crystal & symmetry & method & volume per atom [Å³ per atom] \\
\hline
TaWTi2C4 & C2/m, No. 12 & DFT-r2SCAN & 10.4 \\